We ran GGA-PBEsol on Ga4N2AsSb (Pmm2) (remark: without LO-TO splitting) and found that its highest optical phonon frequency at Γ is 606 cm^-1.
When AlAuV2 (I4/mmm) is calculated with GGA-PBEsol, the average DOS within approximately ±0.2 eV of the Fermi level is 0.718 states/eV per atom, the Voigt–Reuss–Hill shear modulus is 56.77 GPa, the Hill Young's modulus E_H is 154.5 GPa, the C11 is 222.9 GPa, the C12 is 214.0 GPa and the C13 is 119.5 GPa.
When Rb2MoOCl5 (I4mm) (-1% biaxial strain in the (110) plane) is calculated with LDA, the calculated band gap is 0.28 eV.
We ran GAM on Sr4Te3 (R-3m) (ε = -2.4% along [1-100], all other strain components zero) and found that its E_strain is 3.955 meV per atom and its uniaxial stress (+ tensile, − compressive) is -1.023 GPa.
When BaMg6Ag4 (P-6m2) (+6.75% shear strain between [11-20] and [0001]) is calculated with vdW-DF-cx, the average DOS within approximately ±0.4 eV of the Fermi level is 0.522 states/eV per atom, the E_strain is 5.730 meV per atom and the shear component of the stress tensor is 1.354 GPa.
When Tl2CdPbS4 (P42/mcm) is calculated with HSE, the calculated band gap is 0.00 eV.
We ran vdW-DF2 on NiPt2 (P-3m1) and found that its volume is 15.9 Å3/atom.
We ran GFN1-xTB (tight binding) on Si7C (Pm) and found that its volume is 18.9 Å3/atom.
We ran GGA-PBEsol on Ti3V3MoMn (R-3) and found that its compression modulus is 171 GPa.
When CdMg2O4Zn (P3m1) (+2.4% biaxial strain parallel to (0001), zero out-of-plane strain) is calculated with GGA-PBEsol, the directionally averaged hole effective mass (harmonic mean) is 0.883 m0, the E_strain is 10.86 meV per atom and the average in-plane stress (tensile positive) is 5.626 GPa.
We ran SevenNet-l3i5 (machine-learned potential) on Ag2AlBSe4 (I-4) and found that its compression modulus is 58 GPa.
When O6PbSn2Sr (I-42m) (+3% biaxial strain parallel to (100), zero out-of-plane strain) is calculated with HSE, the mean NN distance is 2.204 Å, the min. Sn–1NN distance is 2.073 Å and the longest Sn bond length in the first coordination shell is 2.121 Å.